* monoclinic HfO2 (P21/c), Lu on Hf's site next to Lu on Hf's site, net spin 1 μB at charge -1 and 0 μB at charge -2, in a metastable form at charge -2: HISS (remark: one charge is never the lowest (negative U); the pair isn't bound at some charges; the host also self-traps holes; such barriers missed their lab check, and real ones can be far lower) ΔE<sub>b</sub> for h⁺ capture (Marcus), initial charge state -2 0.00 eV
* α-cristobalite SiO<sub>2</sub>(101) slab with 4.9 single Si–OH groups per square nanometer of surface, reaction O-GaEt2* + H2O2 → O-GaEt(OOH)* + C2H6 (co-reactant's ligand exchange; following O-H* + GaEt3 → O-GaEt2* + C2H6; the grafted Ga is bonded to one O and one OH of the surface), lateral cell size 1.63 nm²: r²SCAN+rVV10 (remark: includes a rearrangement of the surface) zero-point correction to the adsorption energy of the unreacted molecule 0.04 eV
* BN (F-43m), Zn on B's site, charge +1, spin 1, about C3v symmetry, nucleus: N with 4 B at 1.56 to 1.57 Å, 2.39 Å from the atom with the most spin, mean of 6 alike: DD-PBE0 on HSE06 geometries a<sub>iso</sub>(¹⁴N) 1.95 MHz, ¹⁴N dipolar HFCC A<sub>dip</sub> (A∥ = A<sub>iso</sub> + 2A_dip) 1.65 MHz, e²Qq/h (¹⁴N) 0.35 MHz, net unpaired spin inside the atomic Voronoi polyhedron 0.052 electrons
* zinc-blende SiGe (F-43m), interstitial Co (Co<sub>i</sub>), an ordered alloy, charge 0, spin 3/2, about Td symmetry, nucleus: Si with 4 Ge at 2.41 to 2.44 Å and 1 Co at 2.44 Å, 2.44 Å from the atom with the most spin, mean of 4 alike: PBEsol on HSE06 geometries (remark: not a gapped ground state in this method; the isotropic part lacks core polarization) ²⁹Si a<sub>iso</sub> -7.73 MHz, ²⁹Si anisotropic HFCC A<sub>aniso</sub> (A∥ = A<sub>iso</sub> + 2A_aniso) 0.95 MHz
* adsorbate-free Al(111), surface Al atom (bonded to 9 Al, and to W of the adsorbate; level with the adsorbate-free surface's top heavy atom) beside intact adsorbed WF6, areal coverage of 0.91 per square nanometer: PBEsol ΔSCF on r²SCAN+rVV10 geometries (remark: its lab check passed, but had no case like this; partly dissociated, with a bond stretched by over 18%; at best metastable, as a reacted form is lower) Al 2p3/2 core-level binding energy relative to E<sub>F</sub> (calibrated against one experimental peak) 72.37 eV, XPS chemical shift of Al 2p3/2 from the substrate component -0.28 eV
* Sr and Si co-doped wurtzite AlN (12.5% and 12.5% of cation sites, respectively), no applied stress, one quasirandom Al<sub>36</sub>Sr<sub>6</sub>Si<sub>6</sub>N<sub>48</sub> supercell, lowest-energy route found for polarity inversion of 48 f.u., path unconstrained: r²SCAN+rVV10 (remark: not checked against measurements) ferroelectric switching energy barrier 58.9 meV per formula unit
* bixbyite Y<sub>2</sub>O<sub>3</sub>, Y-site Sb (Sb<sub>Y</sub>), 6-fold O-coordinated Y site, mean distance 2.28 Å, total magnetic moment 0 μB for q = 0 and 1 μB for q = -1, metastable configuration for q = 0: DD-r²SCAN (remark: one charge is never the lowest (negative U); one vibration describes it poorly; the host also self-traps holes; such values missed their lab check) FWHM at 0 K of the luminescence from hole capture by a centre of charge -1 0.46 eV
* gaseous GaMe(SiMe3), name: methyl(trimethylsilyl)gallium: binary-encounter-Bethe (BEB) theory on G0W0 levels//ωB97X-D3(BJ) (remark: not checked against measurements) Maxwellian-averaged ionization rate coefficient at an electron temperature of 2 eV 1.3e-15 m³/s, Maxwellian-averaged ionization rate coefficient at an electron temperature of 3 eV 7.1e-15 m³/s, Maxwellian-averaged ionization rate coefficient at an electron temperature of 5 eV 3.6e-14 m³/s, Maxwellian-averaged ionization rate coefficient at an electron temperature of 10 eV 1.6e-13 m³/s
* amorphous ternary oxide containing gallium and zinc in a mole ratio of 1 to 2, Ga atom (bonded to 4 O; 3.72 Å from the defect) at an O vacancy (charge 0; the missing O was bonded to 4 Zn; nearest metals Zn at 1.4 Å, Zn at 1.4 Å, Zn at 1.7 Å, Zn at 3.1 Å and Zn at 3.4 Å): DFT (r2SCAN) (remark: not checked against measurements; a learned potential made the glass; with the core hole its sign may differ) initial-state ΔBE(Ga 1s) vs. the Ga mean in the defect-free film -0.12 eV, initial-state chemical shift of the Ga 1s XPS binding energy from the same atom's defect-free value -0.08 eV
* heavily vanadium-doped 3C-SiC (F-43m, doping concentration 1.5×10²¹ cm⁻³, 3.12% Si-site substitution), neutral dopants in a periodic supercell, lattice constants fixed at the undoped r2SCAN values, -42m site symmetry, without SOC: TASK on r²SCAN geometries (remark: not checked against measurements; another form is close in energy, and other methods may prefer it; one dopant per cell can't show mixed charge states) host-band free-carrier count per dopant 0.00
* gaseous SiF2(NHMe), name: difluoro(methylamido)silicon: binary-encounter-Bethe (BEB) theory on Hartree-Fock orbitals with an ωB97M-V threshold (remark: this method missed its lab check) total electron-impact ionization cross section at the peak 9.04 Å²
* slab model of the orthorhombic Pca21 Hf<sub>0.5</sub>Zr<sub>0.5</sub>O<sub>2</sub> (111) surface (free-standing, 6 cation layers), polar axis c, Hf and Zr in alternate planes, with 1 × (OH⁻ added on the positive face and H⁺ added on the negative face), doped with 2 N for O and 1 O vacancy per 45 Å² cell, dopants in the outermost cation layer at the polarization's positive face: r²SCAN+rVV10 (remark: not checked against measurements; includes a lasting rearrangement of the host) mean number of cations bound to N 4, average nearest-neighbor bond length of N 2.140 Å, average net Bader charge per N atom -1.68 e, mean number of cations bound to NH 3, mean bond length of NH 2.26 Å, mean Bader charge of NH -1.23 e
* amorphous In-Ga-Zn oxide (In:Ga:Zn = 2:1:3), Zn atom (bonded to 4 O; 2.83 Å from the defect) at an O vacancy holding two H (charge +2; as one H on metal and a hydroxyl; the missing O was bonded to 2 In and 2 Zn; nearest metals In at 2.1 Å, In at 2.2 Å, Zn at 2.6 Å, Zn at 3.1 Å and Zn at 3.2 Å): HSE06 on r²SCAN geometries (remark: such values missed their lab check; a learned potential made the glass) ⁶⁷Zn quadrupole coupling C_Q (eQV_zz/h) 15.6 MHz
* rutile SnO<sub>2</sub> (P4<sub>2</sub>/mnm), Sn-site In (In<sub>Sn</sub>), total magnetic moment 2 μB for q = +1 and 1 μB for q = 0: HISS (remark: such values missed their lab check) emission linewidth at 0 K for electron capture by the +1 charge state 0.54 eV
* AlI(ads) → Al(ads) + I(ads) on Ni<sub>2</sub>Al<sub>3</sub>(10-11) (Al termination): rev-vdW-DF2 r(Al···I) of the scissile bond in the transition structure 3.04 Å, magnitude of the TS imaginary frequency with the slab atoms held fixed 24 1/cm, q<sub>ads</sub>(TS), net Bader charge -0.49 e, zero-point energy correction to the forward activation energy -0.01 eV
* Sc-substituted GaAs (F-43m, 3.12% Sc occupancy on the Ga site, 6.9×10²⁰ cm⁻³), regularly spaced neutral dopants, constrained to the pristine r2SCAN cell, no SO coupling: TASK on r²SCAN geometries (remark: not checked against measurements) energy of the L valley above the CBM (undoped) 0.337 eV, change with doping in the height of the L valley above the conduction band edge -0.001 eV